HISS predicts that Sn on P's site in zinc-blende GaP [F-43m] (net spin 1 μB at charge 0 and 0 μB at charge -1) (remark: such values missed their lab check) has a photoluminescence linewidth at 0 K for recombination of a conduction-band electron with the defect in charge state 0 of 0.22 eV and a luminescence band width at 0 K for capture of a hole by the defect with charge -1 of 0.17 eV. HISS gives Li on Ga's site next to interstitial F in wurtzite GaN [P63mc] (net spin 1 μB at charge 0 and 0 μB at charge -1) (remark: the same atoms are lower as another defect; such values missed their lab check) a photoluminescence linewidth at 0 K for recombination of a conduction-band electron with the defect in charge state 0 of 0.46 eV and a luminescence band width at 0 K for capture of a hole by the defect with charge -1 of 0.45 eV. HSE06 predicts that technetium incorporated on the indium sublattice (Tc_In) in InP (net spin 2 μB at charge +2 and 1 μB at charge +1) (remark: such values missed their lab check) has a photoluminescence linewidth at 0 K for recombination of a conduction-band electron with the defect in charge state +2 of 0.12 eV. HISS gives cobalt incorporated on the zinc sublattice (Co_Zn) in TeZn (net spin 3 μB at charge 0 and 2 μB at charge -1) (remark: such values missed their lab check) a photoluminescence linewidth at 0 K for recombination of a conduction-band electron with the defect in charge state 0 of 0.11 eV and a luminescence band width at 0 K for capture of a hole by the defect with charge -1 of 0.12 eV. HISS gives the iron–hydrogen complex (Fe_Ga–Hᵢ) in beta-Ga₂O₃ (on the Ga site with 6 O neighbours at a mean 2.00 Å, net spin 5 μB at charge +1 and 4 μB at charge 0, in a metastable form at charge +1) (remark: such values missed their lab check) a photoluminescence linewidth at 0 K for recombination of a conduction-band electron with the defect in charge state +1 of 0.56 eV. r²SCAN gives platinum in an interstitial position (Ptᵢ) in alpha-Al₂O₃ [R3̄c, no. 167] (net spin 0 μB at charge +2 and 1 μB at charge +1) (remark: such values missed their lab check) a photoluminescence linewidth at 0 K for recombination of a conduction-band electron with the defect in charge state +2 of 0.61 eV and a luminescence band width at 0 K for capture of a hole by the defect with charge +1 of 0.60 eV. DD-r²SCAN gives Sc on Al's site next to a vacancy of Al in wurtzite AlN [P63mc] (net spin 2 μB at charge -1 and 1 μB at charge -2) (remark: such values missed their lab check) a photoluminescence linewidth at 0 K for recombination of a conduction-band electron with the defect in charge state -1 of 0.55 eV and a luminescence band width at 0 K for capture of a hole by the defect with charge -2 of 0.54 eV. HSE06 predicts that the vacancy–oxygen complex (V_Si–Oᵢ) in 4H-CSi [P6₃mc, no. 186] (on the hexagonal site of Si, net spin 0 μB at charge 0 and 1 μB at charge -1) (remark: the same atoms are lower as another defect; the spin is unsure; may be a broken-symmetry spin state; such values missed their lab check) has a photoluminescence linewidth at 0 K for recombination of a conduction-band electron with the defect in charge state 0 of 0.28 eV and a luminescence band width at 0 K for capture of a hole by the defect with charge -1 of 0.40 eV. HSE06 predicts that the vacancy–hydrogen complex (V_C–Hᵢ) in diamond (C) (net spin 0 μB at charge +1 and 1 μB at charge 0) (remark: may be a broken-symmetry spin state; such values missed their lab check) has a photoluminescence linewidth at 0 K for recombination of a conduction-band electron with the defect in charge state +1 of 0.26 eV and a luminescence band width at 0 K for capture of a hole by the defect with charge 0 of 0.24 eV. DD-r²SCAN predicts that Re on Mg's site in MgO [Fm-3m] (net spin 1 μB at charge 0 and 0 μB at charge -1) (remark: such values missed their lab check) has a luminescence band width at 0 K for capture of a hole by the defect with charge -1 of 0.71 eV. HSE06 predicts that antimony incorporated on the lanthanum sublattice (Sb_La) in hexagonal La₂O₃ (net spin 0 μB at charge +2 and 1 μB at charge +1, in a metastable form at charge +2) (remark: one charge is never the lowest (negative U); the host also self-traps holes; such values missed their lab check) has a luminescence band width at 0 K for capture of a hole by the defect with charge +1 of 0.44 eV. HSE06 predicts that the nitrogen–zinc complex (N_O–Zn_Ga) in GaInO₄Zn [P2/m, no. 10] (with its cations ordered, on the O site with 2 Ga + 2 Zn neighbours at a mean 1.99 Å, net spin 2 μB at charge 0 and 1 μB at charge -1, in a metastable form at charge -1) (remark: one charge is never the lowest (negative U); the pair isn't bound at some charges; such values missed their lab check) has a photoluminescence linewidth at 0 K for recombination of a conduction-band electron with the defect in charge state 0 of 0.47 eV and a luminescence band width at 0 K for capture of a hole by the defect with charge -1 of 0.41 eV. r²SCAN predicts that the tungsten–vacancy complex (W_Hf–V_O) in monoclinic HfO₂ [P2₁/c, no. 14] (on the O site with 3 Hf neighbours at a mean 2.08 Å, net spin 2 μB at charge 0 and 3 μB at charge -1, in a metastable form at charge 0) (remark: the host also self-traps holes; such values missed their lab check) has a luminescence band width at 0 K for capture of a hole by the defect with charge -1 of 0.51 eV. HSE06 predicts that the platinum–fluorine complex (Pt_Si–Fᵢ) in Si (net spin 0 μB at charge +1 and 1 μB at charge 0, in a metastable form at charge 0) (remark: it has rearranged away from the named sites; such values missed their lab check) has a photoluminescence linewidth at 0 K for recombination of a conduction-band electron with the defect in charge state +1 of 0.08 eV and a luminescence band width at 0 K for capture of a hole by the defect with charge 0 of 0.09 eV. HSE06 predicts that Pt on Zr's site in monoclinic ZrO2 [P21/c] (net spin 1 μB at charge -3 and 0 μB at charge -4, in a metastable form at charge -3) (remark: it has rearranged away from the named sites; one charge is never the lowest (negative U); the host also self-traps holes; such values missed their lab check) has a luminescence band width at 0 K for capture of a hole by the defect with charge -4 of 0.43 eV. r²SCAN gives carbon incorporated on the oxygen sublattice (C_O) in ordered Hf₀.₅Zr₀.₅O₂ [Pc, no. 7] (on the O site with 2 Hf + 2 Zr neighbours at a mean 2.19 Å, net spin 0 μB at charge +4 and 1 μB at charge +3, in a metastable form at charge +4) (remark: it has rearranged away from the named sites; such values missed their lab check) a photoluminescence linewidth at 0 K for recombination of a conduction-band electron with the defect in charge state +4 of 0.54 eV.